Computed values

a-SbTeSe (atomic ratio Sb:Te:Se = 25:38:37)
functional: r2SCAN+rVV10
remark: a learned potential made the glass
volumetric mass density: 5.446 g/cm³
elastic modulus: 19.737 GPa
mean coordination number ⟨r⟩: 2.450
average bond distance: 2.717 Å
energy of formation: -0.052 eV per atom

a-Al₂₀.₈Ti₁₁.₃Y₅.₇O₆₂.₃
functional: r2SCAN+rVV10
remark: a learned potential made the glass
density d: 3.79 g/cm³

a-Si–Ca–O–N (35.3 at.% Si, 5.7 at.% Ca, 24.2 at.% O and 34.8 at.% N)
functional: r2SCAN+rVV10
remark: a learned potential made the glass
density d: 2.81 g/cm³

a-GaSiSe (atomic ratio Ga:Si:Se = 12:11:77)
functional: a learned potential
volumetric mass density: 3.894 g/cm³
atomic number density ρ_0: 32.449 atoms/nm³
average coordination: 2.514

a-Ta₂₅.₆Bi₄.₂O₇₀.₂
functional: r2SCAN+rVV10
remark: a learned potential made the glass
volumetric mass density: 7.813 g/cm³
elastic modulus: 86.762 GPa
mean coordination of the cations: 5.706
average bond distance: 2.015 Å
energy of formation: -2.874 eV per atom

a-GeSbS (atomic ratio Ge:Sb:S = 16:7:77)
functional: a learned potential
volumetric mass density: 2.591 g/cm³
atomic number density ρ_0: 34.811 atoms/nm³

a-Al₁₁.₅Si₁₀.₇B₉.₁Ca₈.₃O₆₀.₅
functional: r2SCAN+rVV10
remark: a learned potential made the glass
volumetric mass density: 2.572 g/cm³
elastic modulus: 65.318 GPa
mean coordination of the cations: 4.310
average bond distance: 1.864 Å
energy of formation: -3.046 eV per atom

a-Bi₂₀.₆Si₁₄.₃Zr₁.₈O₆₃.₂
functional: r2SCAN+rVV10
remark: a learned potential made the glass
volumetric mass density: 6.270 g/cm³
elastic modulus: 54.441 GPa
mean coordination of the cations: 4.794
average bond distance: 2.066 Å
energy of formation: -2.169 eV per atom

a-Sn₂₁Zn₁₁.₄In₅.₇O₆₁.₉
functional: r2SCAN+rVV10
remark: a learned potential made the glass
volumetric mass density: 6.405 g/cm³
elastic modulus: 110.502 GPa
mean coordination of the cations: 5.362
average bond distance: 2.064 Å
energy of formation: -1.712 eV per atom

a-Al–Si–O–N (38.9 at.% Al, 4.8 at.% Si, 32.6 at.% O and 23.6 at.% N)
functional: r2SCAN+rVV10
remark: a learned potential made the glass
volumetric mass density: 3.087 g/cm³
elastic modulus: 188.047 GPa
mean coordination of the cations: 4.242
average bond distance: 1.829 Å
energy of formation: -2.344 eV per atom

a-Mg₂₆.₆Si₁₅.₆O₅₇.₈
functional: a learned potential
volumetric mass density: 2.755 g/cm³
atomic number density ρ_0: 82.561 atoms/nm³
average cation CN: 4.545

a-GeTeSe (atomic ratio Ge:Te:Se = 13:55:32)
functional: r2SCAN+rVV10
remark: a learned potential made the glass
density d: 5.10 g/cm³